We ran r²SCAN on NbSiC2 (P63mc) and found that its formation energy is 0.0 eV per atom. We ran PBE on tetragonal Zr2BiNaO6 (P4mm) and found that its formation energy is -2.6 eV per atom. We ran PET-OMat-S (machine-learned potential) on hexagonal Ta3Mn3YGe6 (P6mm) and found that its formation energy is -0.3 eV per atom. When cubic rubidium hexaiodoplatinate (Fm-3m) is calculated with PBE, the formation energy is -0.9 eV per atom.